crystal	symmetry	case	theory	averaged surface energy E_surf [J/m2]	tensile surface stress averaged over both faces and all in-plane directions [N/m]
Dy-Cu-Ag compound DyCu4Ag	#216	(111) facet, top layer 3 Cu, then Ag and, on the other side, top layer Dy, then Cu	DFT-r2SCAN	1.53	1.4